DFT results

PdAu4 [C2/m], (110) surface, ending in Au over Au and Pd by DFT (r2SCAN) → γ_surf 1.27 J/m²